When the Co-Ni compound Co3Ni [Pm-3m] (at a pressure of 6 GPa) is calculated with PBEsol+DMFT, the largest lasting moment of a d shell in the paramagnet is 0.875 μB, the largest instantaneous moment of a d shell is 1.635 μB and the mass enhancement of the quasiparticles is 2.429.
We ran DFT (PBEsol) on Mn2AlGe [I4mm] (-1% uniaxial strain along [110]) and found that its mean Fermi velocity is 2.067 10⁵ m/s, its energy relative to the unstrained cell is 1.049 meV/atom and its uniaxial stress, positive in tension is -2.567 GPa.
When yttrium silver nickel germanide (YAgNiGe2) [I-4m2] is calculated with r2SCAN+rVV10 (remark: doubtful: it includes the strain energy of another functional's geometry), the energy of formation is -0.50 eV per atom.
When sodium radium phosphide (Na4RaP2) [R-3m] is calculated with DFT (PBEsol), the volume is 25.7 Å³ per atom.
We ran PET-OMat-S (machine-learned potential) on LaPdGe2Sn [I4mm] and found that its elastic constant C44 is 22.13 GPa, its Poisson's ratio (Hill average) is 0.355, its longitudinal speed of sound in a polycrystal is 3.853 km/s, its transverse speed of sound in a polycrystal is 1.827 km/s and its elastic Debye temperature is 216.7 K.
When Pb5GeSe6 [C2/m] is calculated with hybrid DFT (HSE06), the calculated band gap is 0.70 eV.
When titanium niobium carbide (Ti2Nb2C3) [I4/mmm] (with the lattice vectors of Ti2W2C3) is calculated with DFT (r2SCAN), the mean distance to the nearest neighbour is 2.111 Å and the mean distance from the Nb site to its 5 nearest neighbours is 2.134 Å.
When the Ru-Cu-Al compound Ru3Cu2Al5 [P4/mmm] is calculated with optB88-vdW, the density of states within about 0.2 eV of the Fermi level is 0.517 states/eV per atom.
We ran DFT (r2SCAN) on Ti2CN [Pmma] and found that its electron-phonon coupling constant λ is 0.973 and its electrons' mean free path at 300 K is 2.989 nm.
We ran SOGGA on CaSF [C2/m] (remark: doubtful) and found that its hole mass (harmonic mean over directions) is 1.043 m_e.
We ran PET-OMat-S (machine-learned potential) on the Nb-Mo compound Nb5Mo3 [P4/mmm] (at a pressure of 6 GPa) and found that its lowest optical phonon at the zone centre (negative if imaginary) is 53.28 cm⁻¹.
We ran DFT (PBEsol) on lithium niobite (LiNbO2) [P6_3/mmc] (-1% [11-20] uniaxial strain) and found that its static permittivity is 14.7.